Computed values

compound & theory & remark & migration energy of the substitutional tin–molybdenum vacancy complex along [1$\bar{1}$0] [eV] & migration energy of the substitutional tin–molybdenum vacancy complex along [11$\bar{2}$] [eV] & E$_m$^[1$\bar{1}$0] (Sn interstitial/interstitialcy) [eV] & E$_m$^[11$\bar{2}$] (Sn interstitial/interstitialcy) [eV] \\
\hline
intergranular diffusion of tin along the Σ3(111)[1$\bar{1}$0] symmetrical tilt boundary of bcc molybdenum & r²SCAN & this method missed its lab check & 1.03 & 1.03 & 1.93 & 1.93 \\